Compound  Symmetry  System  Method  Remark  Average outward displacement of the defect's nearest neighbors [Å]  max. displacement of host atoms [Å]
orthorhombic potassium niobate  -  v_O^0 center (site 2 of 2), -1% biaxial strain in the (100) plane, 30-atom supercell  GGA-PBEsol  -  0.093  0.137
tetragonal AlGaN2 (aluminum gallium nitride)  P-4m2  v_Al^0 center, simulation box of 32 atoms  r²SCAN  doubtful: the cell, or its vacuum, may be too small for this result  0.512  0.800
monoclinic Pt2SSeTe2  Pm  Pt_Te^0 center (site 1 of 2), simulation box of 24 atoms  rev-vdW-DF2  -  -0.088  0.551
cubic Pd-Ga compound Pd3Ga7  Im-3m  Ga_Pd^0 center, simulation box of 40 atoms  r²SCAN  -  0.095  0.188
cubic TiHfSrBaO6  F-43m  v_Ba^0 center, simulation box of 40 atoms  GGA-PBE  -  0.054  0.073
tetragonal MgCd2ZnTe4 (magnesium cadmium zinc telluride)  I-4  Mg_Zn^0 center, simulation box of 32 atoms  GGA-PBE  -  0.100  0.102
wurtzite beryllium oxide  P6_3mc  v_Be^0 center, simulation box of 36 atoms  GGA-PBEsol  -  0.167  0.173
monoclinic SnPS3  Pc  v_S^0 center (site 3 of 6), simulation box of 40 atoms  rVV10  -  -0.228  0.243
orthorhombic Ba3Al2Si2 (barium aluminum silicide)  Immm  v_Al^0 center, simulation box of 35 atoms  GGA-PBEsol  -  0.218  0.253
Cd3S2Se  P3m1  neutral Se vacancy, 24-atom cell  GGA-PBEsol  -  -0.277  0.519
monoclinic WMoSi4 (tungsten molybdenum silicide)  C2/m  v_Mo^0 center, simulation box of 36 atoms  GGA-PBEsol  -  -0.044  0.079
orthorhombic MoWSSe3  Pmn2_1  v_Se^0 center (site 3 of 3), simulation box of 24 atoms  rVV10  -  -0.058  0.070
hexagonal KSnP (potassium tin phosphide)  P6_3mc  v_Sn^0 center, simulation box of 24 atoms  r²SCAN  -  -0.113  0.152
rhombohedral Na5Cl4Br  R-3m  v_Cl^0 center (site 1 of 2), simulation box of 30 atoms  GGA-PBEsol  -  -0.001  0.004
trigonal NbTaSSe3  P3m1  v_Se^0 center (site 1 of 6), simulation box of 36 atoms  PBE+D3(BJ)  -  0.222  0.653
rhombohedral Na3K2F5 (sodium potassium fluoride)  R-3m  v_F^0 center (site 2 of 3), simulation box of 30 atoms  GGA-PBEsol  -  0.103  0.120